## isolated system of two neutral mercury atoms, lowest electronic state found, head-on collision, vs. center-of-mass energy
scalar-relativistic r²SCAN results
remark: not checked against measurements
minimum interatomic separation R_min in a collision at 1 eV: 2.396 angstrom
minimum interatomic separation R_min in a collision at 3 eV: 2.161 angstrom
minimum interatomic separation R_min in a collision at 10 eV: 1.886 angstrom
minimum interatomic separation R_min in a collision at 30 eV: 1.625 angstrom
minimum interatomic separation R_min in a collision at 100 eV: 1.328 angstrom
minimum interatomic separation R_min in a collision at 300 eV: 1.064 angstrom

## MoNi4 (I4/m), r2SCAN structure
HSE06 + Boltzmann transport with a constant mean free path results
remark: the same calculation in r2SCAN missed its lab check
Hall carrier concentration nH at 295 K (from the magnitude of the mean RH): 8.75 ×10²² cm⁻³
μ_Hall/ℓ (T = 295 K, MFP ℓ in nm): 0.625 cm2/V·s

## m-hafnia, substitutional Ru impurity at the Hf site (RuHf), total magnetic moment 1 μB for q = -1 and 0 μB for q = -2
DD-r²SCAN results
(2-/-) CTL above the VBM: 4.61 eV
(2-/-) CTL below the CBM: 1.97 eV

## Ru atom dissolved interstitially in amorphous Nb₂O₅, εF = Eg/2, referenced to the VBM
DD-PBE0 on r²SCAN geometries results
remark: not checked against measurements; a learned potential made the glass
energetically favored charge state: 3 e

## bare Ru(0001), reaction Ta(NMe2)5 → Ta(NMe2)4* + NMe2* (Ta(NMe2)5 = pentakis(dimethylamido)tantalum) at a full inhibitor layer of butanethiol (bound by BuSH → C4H9S* + ½ H2; 5.7 per nm²), 1.57 nm² cell
optB88-vdW//r²SCAN+rVV10 results
remark: not checked against measurements; a surface atom is drawn up, over an unknown barrier; the top may be a constrained point on the way into the layer
transition-state energy relative to the separated reactants: 5.87 eV
shift of the transition-state energy by the inhibitor, inhibited less uninhibited surface, each at its best site: 7.42 eV

## reduced-density amorphous InGaZnO₄ (ρ = 5.53 g cm⁻³), In atom (bonded to 6 O; 3.90 Å from the defect) at an O vacancy (charge +2; the missing O was bonded to 2 Ga and 3 Zn; nearest metals Zn at 2.1 Å, Ga at 2.2 Å, Zn at 2.4 Å, Zn at 2.4 Å and Ga at 2.8 Å)
LAK on r²SCAN geometries results
remark: such values missed their lab check, which had only other elements; a learned potential made the glass; includes a lasting rearrangement of the glass
¹¹⁵In quadrupolar coupling constant C_Q: -160 MHz

## ZnS (F-43m)
DFT (r2SCAN) results
Bader charge of S (on the site beside 4 Zn): -0.94 e
Bader charge of Zn (on the site beside 4 S): 0.94 e

## hydroxylated (101) surface of α-cristobalite SiO₂ with 4.9 single silanol groups nm⁻², etch step (*NH)2(*O)SiF + HF(g) + HF(g) → (*NH)(*O)SiF2···*NH2 + HF(g) (HF adding across the Si-N back bond, with a second HF as the proton's relay; NH in place of two of the site's O neighbours), 1.63 nm² surface cell
ωB97M-V//r²SCAN+rVV10 with a CCSD(T) cluster correction results
remark: r2SCAN+rVV10 missed its lab check on barriers; a better way to the gas may need less; a higher saddle may lie on the way; the saddle covers only a later part of the step
maximum energy climb along the path through desorption, from any state to a later one: 0.59 eV

## free-standing Hf₀.₅Zr₀.₅O₂ slab (parent phase: antipolar orthorhombic Pbca, orientation: (001), cation layers: 6), pristine surface, alternating planes of hafnium and zirconium, indexed using lattice parameters 10.0, 5.2 and 5.1 Å
r²SCAN+rVV10 results
remark: not checked against measurements
average cation Bader charge in cation layer 1 from the surface (averaged over both surfaces): 2.58 e
average cation Bader charge in cation layer 2 from the surface (averaged over both surfaces): 2.67 e
average cation Bader charge in cation layer 3 from the surface (averaged over both surfaces): 2.67 e

## layered hexagonal (held flat) GaN with Gd on 16.7% of the cation sites, clamped to the wurtzite phase's (0001) plane at +1% biaxial strain, one quasi-random Ga40Gd8N48 cell
DFT (PBEsol) results
remark: not checked against measurements
cell parameter a: 3.326 angstrom
c-axis length: 5.062 angstrom

## In-Ga-Zn oxide (amorphous, 10:1:1 metal atomic ratio), O atom (bonded to 2 In and 2 Zn; 2.31 Å from the defect) at an O vacancy (charge +2; the missing O was bonded to 3 In and 1 Zn; nearest metals Zn at 2.3 Å, In at 2.3 Å, In at 2.4 Å, In at 2.7 Å and Zn at 3.1 Å)
HSE06 on r²SCAN geometries results
remark: such values missed their lab check; a learned potential made the glass
¹⁷O QCC (C_Q): 1.24 MHz

## In-Ga-Zn oxide (amorphous, 3:1:2 metal atomic ratio), In atom (bonded to 5 O at 2.11 to 2.28 Å), undefected host, quenched structure no. 4
LAK on r²SCAN geometries results
remark: such values missed their lab check, which had only other elements; a learned potential made the glass
¹¹⁵In quadrupolar coupling constant C_Q: 95 MHz

## diamond cubic Si (Fd-3m), Ta on Si's site
DFT (r2SCAN) results
remark: may be far off, from a poor partition
Bader charge of the Ta atom in charge state +1: 0.90 e
Bader charge of the Ta atom in charge state 0: 0.92 e
Bader charge of the Ta atom in charge state -1: 0.85 e

## InAs (F-43m) with 6.25% of the In atoms replaced by Sc (1.1×10²¹ cm⁻³), periodically arranged neutral impurities, cell dimensions from r2SCAN+rVV10 for the undoped crystal, no spin-orbit interaction
DFT (r2SCAN) results
remark: not checked against measurements
no. of free carriers per dopant (host conduction or valence band): 0.00

## H loss from SiHCH₃* to give SiCH₃* and H* on the Si-terminated (210) facet of TiSi (axis convention b < c < a)
rev-vdW-DF2 results
remark: not checked against measurements
energy of reaction with all species adsorbed separately: 0.36 eV

## reaction HF + Si(OH)₃(OBF₂) → BF₃ + Si(OH)₄ in aqueous solution, undissociated species, c = 1 mol/L, pure H2O as implicit solvent only
r²SCAN-D4/SMD//B3LYP-D4 results
remark: ωB97M-V favors borates' fluorination far too much, to judge by measurements; the continuum hydrates HF too weakly
ΔG_rxn at 25 °C: -15.0 kJ mol⁻¹

## electron-induced dipolar dissociation of gaseous SnClI₃ into Cl⁻ and SnI₃⁺
CCSD(T)//ωB97X-D3(BJ) results
remark: not checked against measurements
thermodynamic energy threshold E_thr at 0 K: 7.52 eV

## dissociative electron attachment to gas-phase VF₅ yielding F⁻ and VF₄
r²SCAN-D4//ωB97X-D3(BJ) results
remark: not checked against measurements; a structure keeps a stray imaginary mode
thermodynamic energy threshold E_thr at 0 K: 0.09 eV

## Al₃YN₄ (Cm, monoclinic), substitutional P impurity at the Y site (PY), alloy with ordered site occupancies
DD-RSH-CAM results
(0/2+) CTL above the VBM: 4.02 eV
(0/2+) CTL below the CBM: 0.25 eV

## Ca/Nb co-substituted wurtzite GaN with cation-site fractions of 16.7% Ca and 8.33% Nb, stress-free, Ga₃₆Ca₈Nb₄N₄₈ SQS supercell, one configuration, monodomain
hybrid DFT (HSE06) results
remark: the same calculation in r2SCAN+rVV10 missed its lab check
piezoelectric charge coefficient (d33): 5.9 pm/V
piezoelectric charge coefficient (d31): -2.6 pm/V
piezoelectric charge coefficient (d15): -4.0 pm/V
d33,f with in-plane substrate clamping, along c: 3.78 pm/V

## a-Ga₂O₃, O atom (bonded to 3 Ga; to 4 Ga without the defect; 2.13 Å from the defect) at an O vacancy holding one H (charge +1; as H on metal; the missing O was bonded to 3 Ga; nearest metals Ga at 1.9 Å, Ga at 2.2 Å, Ga at 2.3 Å, Ga at 3.3 Å and Ga at 3.7 Å)
HSE06 on r²SCAN geometries results
remark: such values missed their lab check; a learned potential made the glass
¹⁷O QCC (C_Q): 5.91 MHz

## near-interface Si dangling bond with three N back-bonds at Si₃N₄ on both polar faces of GaN, 5.1 Å into the amorphous Si3N4 from interface 2, the N face, (000-1), of GaN against Si3N4, total charge 0, reaction: Si• + NH3 → Si-NH2 + H
r²SCAN + transition-state theory with a kT/h prefactor results
remark: one path at one site in one model; the bonds that change differ from those named; the released atom ends up bonded, not free; a carrier stays in the bands, so the reacting atoms have another charge; not checked against measurements
log10 of the forward rate constant (s⁻¹) from the ZPE-corrected barrier at 125 °C: 5.7
log10 of the forward rate constant (s⁻¹) from the ZPE-corrected barrier at 400 °C: 8.9
log10 kr (s⁻¹, ZPE-corrected, T = 125 °C): 5.8
log10 kr (s⁻¹, ZPE-corrected, T = 400 °C): 8.9

## GaAs (F-43m), ordered alloy with Mg on 1 of 8 Ga sites, neutral Ga7MgAs8 cell of symmetry F-43m, in tension along [111], other stresses relaxed
DFT (PBEsol) results
remark: not checked against measurements; earlier instabilities weren't tested
ideal tensile strength (ITS, first local maximum in true stress): 10.8 GPa
nominal tensile strain at the stress maximum: 15.6 %
relative change in theoretical tensile strength σth vs. the pure host: -15.7 %

## Sb-doped wurtzite AlN with Sb on 25% of cation sites, zero external stress, random alloy modelled by one Al₃₆Sb₁₂N₄₈ SQS
DFT (PBEsol) results
remark: not checked against measurements
cell parameter a: 3.254 angstrom
c-axis length: 5.181 angstrom

## Ruddlesden-Popper Sr2TiO4 with 2 Sn for Ti in 4 formula units, lowest arrangement found, stress-free, space group Cmmm, the ideal Ruddlesden-Popper cell's axes a ≤ b
r²SCAN+rVV10 results
remark: not checked against measurements; its symmetry isn't settled
lattice parameter along the a axis: 3.956 angstrom
unit cell parameter b: 3.956 angstrom
cell length c: 12.589 angstrom
volume per formula unit: 98.50 Å³
average cation–anion–cation bond angle between linked octahedra: 180.0 degrees

## reaction 4 Zn(C2H5)2(g) + 2 MoOCl3(g) → Mo(s) + MoO2Cl2(g) + 4 Zn(C2H5)Cl(g) + 4 C2H4(g) + 2 H2(g)
r²SCAN+rVV10//rev-vdW-DF2 results
remark: this method missed its lab check, putting depositions too far uphill
E_elec(products) − E_elec(reactants): 0.35 eV
Gibbs free energy of reaction at 200 °C and 1 bar partial pressure of each gas: -3.13 eV
Gibbs free energy of reaction at 300 °C and 1 bar partial pressure of each gas: -3.74 eV
Gibbs free energy of reaction at 400 °C and 1 bar partial pressure of each gas: -4.34 eV

## elementary step CH₃NCH₂* → CH₃NCH* + H* at the Si/Ti-terminated (0001) surface of Ti₅Si₃
RPBE//rev-vdW-DF2 results
remark: its magnetic state may differ from rev-vdW-DF2's; the program warned about an electronic state
ETS − EIS, with the adsorbed reactant as initial state: 0.47 eV
apparent activation energy relative to the gas-phase reactant: -1.13 eV

## gaseous SiEtCl3, name: trichloro(ethyl)silane
ωB97M-V//ωB97X-D3(BJ) results
Cl 3p weight in the excess-electron MO of the relaxed anion: 35 %
Si 3p weight in the excess-electron MO of the relaxed anion: 30 %
Si 3s weight in the excess-electron MO of the relaxed anion: 25 %
excess-electron orbital weight outside the occupied free-atom shells (relaxed anion): 5 %
r_rms (added-electron orbital, anion at its optimized geometry): 2.1 angstrom

## isolated neutral Br–Ag atom pair, lowest electronic state found, head-on collision, vs. center-of-mass energy
scalar-relativistic r²SCAN results
remark: not checked against measurements
minimum interatomic separation R_min in a collision at 1000 eV: 0.655 angstrom
minimum interatomic separation R_min in a collision at 3000 eV: 0.467 angstrom

## 180°-twisted heterobilayer of SnS₂ atop HfS₂ with the stacking sequence AbC BaC, stacking notation starts at the bottom, capitals mark anions, common in-plane lattice imposed on the layers
optB86b-vdW results
remark: not checked against measurements
electrostatic potential difference (vacuum above minus vacuum below): -55.0 mV
interlayer shear frequency ωS in the rigid-layer model: 13.9 1/cm
interlayer breathing mode frequency in the rigid-layer approximation: 31.6 1/cm

## aqueous conversion of [Ge(C3H3O4)(OH)3] (tetrahedral, singlet, ligand bound by 1 carboxyl O, protonated at carboxyl O) to [Ge(C3H2O4)(OH)2(H2O)2] (octahedral, singlet, ligand bound by 2 carboxyl O), balanced by liquid water; ligand, in any protonation state: malonate
LC-ωPBE-D3(BJ)/SMD//B3LYP-D4 with no outer waters results
remark: not checked against measurements
standard Gibbs energy change (ΔG°, 25 °C): 29.2 kJ mol⁻¹

## the gas-phase ion-pair formation e⁻ + WSCl2 → WCl2⁺ + S⁻ + e⁻
B2GP-PLYP-D3(BJ)//ωB97X-D3(BJ) results
remark: not checked against measurements; a ground state's spin is unsure
thermodynamic energy threshold E_thr at 0 K: 11.68 eV